| compound | space group | theory | result |
|---|---|---|---|
| Ir5LiAl4 | P4/mmm | r2SCAN meta-GGA | density ρ 13.63 g cm⁻³; average nearest-neighbor distance ⟨d_NN⟩ 2.547 angstrom; lattice parameter along the a axis 2.973 angstrom; cell length c 14.83 angstrom; Li-site bond length averaged over the 14 nearest neighbours 2.698 angstrom |
| PtSi2Sr | No. 166 | r2SCAN meta-GGA | density ρ 6.798 g cm⁻³; average nearest-neighbor distance ⟨d_NN⟩ 2.652 angstrom; lattice parameter along the a axis 4.104 angstrom; cell length c 17.02 angstrom; Si-site bond length averaged over the 6 nearest neighbours 2.628 angstrom |
| CsCl2 | C2/m | DFT (PBEsol) | density ρ 2.997 g cm⁻³; average nearest-neighbor distance ⟨d_NN⟩ 2.754 angstrom; cell length c 10.70 angstrom; ∠(a, c) of the conventional cell 107.8 °; average distance from the Cl site to its first coordination shell 2.430 angstrom |
| NbW2 | No. 67 | r2SCAN meta-GGA | density ρ 15.44 g cm⁻³; average nearest-neighbor distance ⟨d_NN⟩ 2.742 angstrom; lattice parameter along the a axis 3.195 angstrom; lattice constant b 4.519 angstrom; cell length c 13.72 angstrom; Nb-site bond length averaged over the 14 nearest neighbours 3.006 angstrom |
| CsLuSe2 | P-3m1 | r2SCAN meta-GGA | density ρ 6.113 g cm⁻³; average nearest-neighbor distance ⟨d_NN⟩ 3.039 angstrom; lattice parameter along the a axis 4.147 angstrom; cell length c 8.497 angstrom; Lu-site bond length averaged over the 6 nearest neighbours 2.847 angstrom |
| Cd6S3SeTe2 | No. 156 | r2SCAN meta-GGA | density ρ 5.267 g cm⁻³; average nearest-neighbor distance ⟨d_NN⟩ 2.627 angstrom; lattice parameter along the a axis 4.346 angstrom; cell length c 21.30 angstrom; Cd-site bond length averaged over the 4 nearest neighbours 2.667 angstrom |
| Ga4HgP4Te | No. 160 | r2SCAN meta-GGA | density ρ 5.367 g cm⁻³; average nearest-neighbor distance ⟨d_NN⟩ 2.406 angstrom; lattice parameter along the a axis 3.944 angstrom; cell length c 50.36 angstrom; P-site bond length averaged over the 4 nearest neighbours 2.394 angstrom |
| Al4Co5Mo2Ni | No. 139 | DFT (PBEsol) | density ρ 7.718 g cm⁻³; average nearest-neighbor distance ⟨d_NN⟩ 2.454 angstrom; lattice parameter along the a axis 3.856 angstrom; cell length c 18.91 angstrom; mean bond length at the Ni site for 13-fold coordination 2.577 angstrom; mean bond length at the Co site for 13-fold coordination 2.607 angstrom |
| HfZrS2Se2 | C2/m | r2SCAN+rVV10 | density ρ 5.630 g cm⁻³; average nearest-neighbor distance ⟨d_NN⟩ 2.594 angstrom; lattice parameter along the a axis 13.69 angstrom; lattice constant b 3.703 angstrom; cell length c 6.424 angstrom; ∠(a, c) of the conventional cell 117.0 ° |
| yttrium fluoroselenide | No. 187 | r2SCAN+D3(BJ) | density ρ 5.735 g cm⁻³; average nearest-neighbor distance ⟨d_NN⟩ 2.535 angstrom; mean bond length at the Y site for 3-fold coordination 2.286 angstrom |
| Al5CuLa | No. 123 | r2SCAN meta-GGA | density ρ 4.180 g cm⁻³; average nearest-neighbor distance ⟨d_NN⟩ 2.711 angstrom; lattice parameter along the a axis 4.369 angstrom; cell length c 7.021 angstrom; Cu-site bond length averaged over the 8 nearest neighbours 2.565 angstrom |
| Al3Mo4Pt | No. 35 | r2SCAN meta-GGA | density ρ 9.014 g cm⁻³; average nearest-neighbor distance ⟨d_NN⟩ 2.627 angstrom; lattice parameter along the a axis 5.394 angstrom; lattice constant b 9.074 angstrom; cell length c 4.967 angstrom; Al-site bond length averaged over the 12 nearest neighbours 2.784 angstrom |